crystal	symmetry	case	theory	remark	result
Zr-substituted perovskite BaTiO3 (1 Zr on Ti sites per 8 formula units)	-	at equilibrium lattice parameters	GGA-PBEsol	not checked against measurements	total energy relative to the perovskite end members (0.875 BaTiO3 + 0.125 BaZrO3) 7.2 meV per formula unit
gas-phase reaction VCl3(hmds) → VCl3 + hmds	-	hmds: bis(trimethylsilyl)amido	a collision-limit estimate on r2SCAN-D4//PBE0-D3(BJ)	not checked against measurements	upper-limit estimate of log10(k∞ / s⁻¹) at T = 200 °C -14.7; upper-limit estimate of log10(k∞ / s⁻¹) at T = 300 °C -8.5; upper-limit estimate of log10(k∞ / s⁻¹) at T = 400 °C -4.1
low-density amorphous InGaZnO4 (5.53 g/cm³)	-	O atom (bonded to 1 In, 1 Ga and 1 Zn; 3.14 Å from the defect) at an O vacancy (charge +2; the missing O was bonded to 3 In and 1 Ga; nearest metals In at 1.7 Å, Ga at 2.5 Å, In at 2.5 Å, In at 2.6 Å and Zn at 3.0 Å)	r²SCAN	such values missed their lab check; a learned potential made the glass; includes a lasting rearrangement of the glass	¹⁷O NMR quadrupolar coupling parameter C_Q -5.01 MHz; asymmetry ηQ of the quadrupole coupling tensor 0.56
otherwise clean Si(001)-2×1	-	band of the Si-Si stretch of Si bonded to two Si (mixed with the motion of the slab's own bonds; one mode per cell) at the reacting site after the step SiH2* → Si* + H2(g) (bridging the two atoms of one dimer (Si and Si)), 2.4 nm² cell	r2SCAN+rVV10	the product may have lower forms	bond length averaged over the stretching bonds 2.292 angstrom; longitudinal Cartesian force constant between the bonded atoms 9.0 eV/Å²
amorphous In-Ga-Zn oxide (In:Ga:Zn = 4:1:1)	-	Ga atom (bonded to 4 O; 3.66 Å from the defect) at an O vacancy holding two H (charge +2; as one H on metal and a hydroxyl; the missing O was bonded to 2 In, 1 Ga and 1 Zn; nearest metals In at 1.6 Å, Ga at 2.4 Å, In at 2.5 Å, Zn at 2.8 Å and In at 3.7 Å)	HSE06 on r2SCAN geometries	such values missed their lab check; a learned potential made the glass; the sign means little, as η is near 1	quadrupole interaction constant C_Q of the ⁷¹Ga nucleus 11.2 MHz
one Ne atom on free-standing graphene with a 21.8° tilt boundary of pentagons and heptagons	-	-	transition-state theory on HSE06-D3(BJ) on r2SCAN+rVV10 geometries	not checked against measurements; rough, by a factor of ten or more; no tunnelling	log10 of the permeation rate per pore in s⁻¹ from the gas at 1 bar and 25 °C -218.7; log10 of the permeation rate per pore in s⁻¹ from the gas at 1 bar and 400 °C -93.8
(0001) face of ruthenium with 25% of its hcp hollows filled by oxygen in a 2×2 superstructure	-	surface Ru atom (bonded to 9 Ru, and to O of the adsorbate; 1.2 Å below the adsorbate-free surface's top heavy atom) beside intact adsorbed benzaldehyde, adsorption density 0.99 nm⁻²	PBEsol ΔSCF on r2SCAN+rVV10 geometries	its lab check passed, but had no case like this; a bond of the surface opens	EB(Ru 3d5/2) (EF = 0, calibrated to one experimental line) 279.95 eV; Ru 3d5/2 binding energy shift relative to the substrate peak -0.04 eV
rutile TiO2	-	(111) film strained 50% of the way to the lattice of WO2, space group C2/c	GGA-PBEsol	not checked against measurements	min. optical phonon freq. at Γ (24 atoms/cell, no NAC) 51 cm⁻¹; frequency of the hardest optical Γ mode in the 24-atom cell with no LO-TO correction 781 cm⁻¹
gas-phase dissociative ionization e⁻ + GeCl2(OMe2) → GeCl(OMe2) + Cl⁺ + 2 e⁻	-	-	B2GP-PLYP-D3(BJ)//ωB97X-D3(BJ)	not checked against measurements	thermodynamic threshold (T = 0 K) 17.00 eV
bare (111)-oriented rhodium surface	-	C atom (bonded to 3 H and N; one of 8 alike) of intact adsorbed Zr(NMe2)4, adsorption density 1.01 nm⁻²	RPBE ΔSCF on r2SCAN+rVV10 geometries	not checked against measurements	shift in carbon 1s binding energy from that of carbon bonded to 3 H and N in gaseous tetrakis(dimethylamino)zirconium, after addition of the adsorbate-free surface's work function -0.45 eV
the gas-phase ligand exchange CuI + AlH3 → CuH + AlH2I	-	-	PW6B95-D3(BJ)//ωB97X-D3(BJ)	not checked against measurements	298 K reaction enthalpy 13.4 kJ/mol
amorphous In-Ga-Zn-O (In:Ga:Zn = 3:1:1)	-	O atom (bonded to 3 In and 1 Zn at 2.06 to 2.29 Å), quenched sample no. 2, free of defects	HSE06 on r2SCAN geometries	such values missed their lab check; a learned potential made the glass	¹⁷O NMR quadrupolar coupling parameter C_Q 3.29 MHz
Ta4N3	I4/mmm	Al on Ta's site, an ordered alloy, the lowest of the inequivalent sites, rich limits set by the pure elements or spontaneous vacancies, ignoring other compounds	PBEsol on r2SCAN geometries	not checked against measurements	defect formation energy of dissolved Al, Ta-rich chemical potentials, bulk Al reference 0.74 eV; defect formation energy of dissolved Al, N-rich chemical potentials, bulk Al reference -0.27 eV
the reaction TaH3(Cp)* → TaH3* + (Cp)* on Si-terminated TaSi2(10-12)	-	-	harmonic transition-state theory on rev-vdW-DF2	this method missed its lab check on barriers; the surface itself rearranges; a much lower path may exist; DFT didn't follow the whole path	log₁₀ of the forward rate constant kf (s⁻¹) at 200 °C -13.4; log₁₀ of the forward rate constant kf (s⁻¹) at 300 °C -8.9; log₁₀ of the forward rate constant kf (s⁻¹) at 400 °C -5.7; log10 of the reverse rate constant in s⁻¹ at 300 °C, per site at unit coverages 2.9
CoAl	Pm-3m	free-standing 0.41 nm thick (111) film, 5 atomic layers, both faces Al-terminated	r2SCAN on rescaled PBEsol geometries	this method missed its lab check on elements' work functions	electron work function 4.68 eV
gas-phase dissociative ionization e⁻ + ZnMe(SiH3) → ZnMe⁺ + SiH3 + 2 e⁻	-	-	ωB97M-V//ωB97X-D3(BJ)	not checked against measurements	thermodynamic threshold (T = 0 K) 10.28 eV